Calculated properties

PET-OMat-S+D3(BJ) (machine-learned potential) run on Bi₃InSe₆ (Cm), substitutional hafnium impurity at the bismuth site (HfBi) (site 1 of 3), 1 out of 9 finished: substitution energy = -2.15 eV